Computed values

rhombohedral ordered Sn<sub>0.5</sub>Ge<sub>0.3</sub>Si<sub>0.2</sub> (R3m); DFT (r2SCAN); E<sub>form</sub> 0.12 eV per atom
trigonal As2 In6 P3 Sb1 (P31m); WC; E<sub>form</sub> -0.15 eV per atom